Calculated properties

When a substitutional As impurity at the Si site neighboring a substitutional Al impurity at the Si site (AsSi–AlSi) in α-quartz silica (net spin 1 μB at charge +1 and 0 μB at charge 0) is calculated with r²SCAN (remark: such values missed their lab check), the effective vibrational energy ħΩ of the charge +1 state along the +1/0 configuration coordinate is 33 meV, the ΔE_rel at q = 0, initial geometry q = +1 is 0.63 eV, the S_HR in charge state 0, from the geometry of charge state +1 is 10, the effective vibrational energy ħΩ of the charge 0 state along the +1/0 configuration coordinate is 40 meV and the emission FWHM at 0 K for electron capture in charge state +1 is 0.55 eV.